Calculated properties

We ran HSE06 hybrid DFT on NbMo4Si (Amm2) and found that its DOS near E_F (about ±0.4 eV) is 0.595 states/eV per atom, its Voigt–Reuss–Hill shear modulus is 82.11 GPa, its Hill Young's modulus E_H is 222.2 GPa, its maximum zone-centre vibrational frequency of the computational cell is 320.2 cm⁻¹, its mixing enthalpy with respect to Cmmm Nb5Si and Cmmm Mo5Si is -29.18 meV per atom and its Poisson's ratio (Hill) is 0.353.
We ran DFT (PBEsol) on Fe5Ga (No. 65) (-1.6% biaxial strain in the (001) plane) (remark: without LO-TO splitting) and found that its highest Γ-point phonon frequency is 319 cm⁻¹.
We ran PET-MAD-S 1.6 (machine-learned potential) on VMoSi3Ge (Cm) (+4.5% biaxial strain in the (100) plane) (remark: without LO-TO splitting) and found that its highest Γ-point phonon frequency is 399 cm⁻¹.
We ran HSE06 hybrid DFT on InAl4SbAs4 (No. 160) (+1% biaxial strain in the (11-20) plane, other dimensions held) and found that its theoretical band-gap energy is 1.18 eV.
We ran HSE06 hybrid DFT on TlGaCl3F3 (No. 1) and found that its theoretical band-gap energy is 2.45 eV.
When Zr2Cu2GaAl (No. 187) is calculated with MACE-MPA-0 (machine-learned potential), the compression modulus is 107 GPa.
We ran optB88-vdW on Co3Ni5 (No. 10) (remark: doubtful: it includes the strain energy of another functional's geometry) and found that its formation energy from the elements is 0.00 eV atom⁻¹.
When WMo2Ni (No. 139) is calculated with r2SCAN meta-GGA, the atomic volume is 14.5 Å³/atom.
We ran HSE06 hybrid DFT on PdAuCuSn2 (No. 156) and found that its formation energy from the elements is -0.28 eV atom⁻¹.
We ran rMGGAC on Ba2AuTlO4 (No. 123) (on the lattice of Ba2AuInO4) and found that its theoretical band-gap energy is 0.29 eV.
When MnPb (No. 198) is calculated with PBEsol+DMFT, the highest long-lived on-site d-electron moment in the paramagnetic (PM) phase is 3.731 μB and the highest instantaneous on-site magnetic moment of the d electrons is 3.822 μB.
We ran r2SCAN meta-GGA on Ru5Rh (No. 189) and found that its ρ_ph(300 K) in the ab plane is 12.69 μΩ cm, its e-ph resistivity at 300 K (I ∥ c) is 9.166 μΩ cm, its e-ph coupling constant is 0.471 and its mean free path of electrons at 300 K is 7.140 nm.
When cobalt monoxide (No. 160) is calculated with HISS, the magnetic moment per atom is 0.00 Bohr magnetons per atom.
When Ru2Al (No. 164) (on the lattice of Cu2Al) is calculated with HISS, the theoretical band-gap energy is 0.00 eV.
We ran SevenNet-l3i5 (machine-learned potential) on ScTa3Zr2 (No. 189) and found that its Voigt–Reuss–Hill shear modulus is 23.62 GPa, its Hill Young's modulus E_H is 67.00 GPa, its elastic tensor component C11 is 163.8 GPa, its elastic tensor component C12 is 119.3 GPa, its elastic tensor component C13 is 124.0 GPa and its elastic tensor component C33 is 170.9 GPa.
When Nb2WAu2 (No. 139) is calculated with DFT (PBEsol), the formation energy from the elements is -0.14 eV atom⁻¹.
When RhNi3Al4 (No. 229) is calculated with DFT (PBEsol) (remark: without LO-TO splitting), the highest Γ-point phonon frequency is 378 cm⁻¹.
We ran SOGGA11 on BaV2P2 (No. 139) and found that its DOS near E_F (about ±0.2 eV) is 0.716 states/eV per atom.
We ran r2SCAN meta-GGA on Hg2Zn3S2Te3 (R3m) (+1.5% shear strain between [1-100] and [11-20]) (remark: without LO-TO splitting) and found that its highest Γ-point phonon frequency is 308 cm⁻¹.
We ran PET-MAD-S 1.6+D3(BJ) (machine-learned potential) on Cd3Hg2Zn3S8 (No. 156) (-1% biaxial strain in the (0001) plane) and found that its atomic volume is 22.6 Å³/atom.
We ran DFT (PBEsol) on Sr2Sn4TeS5 (No. 5) and found that its atomic volume is 26.3 Å³/atom.
We ran HISS on AcF2I (No. 164) (-2.4% uniaxial strain along [1-100]) and found that its theoretical smallest direct gap is 5.709 eV.
We ran BEEF-vdW on Zr2ZnN (No. 12) and found that its DOS near E_F (about ±0.4 eV) is 0.503 states/eV per atom.
We ran r2SCAN+D3(BJ)-ATM on BaAu2SiO3Se (No. 1) and found that its mean electronic dielectric constant ε_∞ is 5.394 and its static refractive index n(0) averaged over directions is 2.322.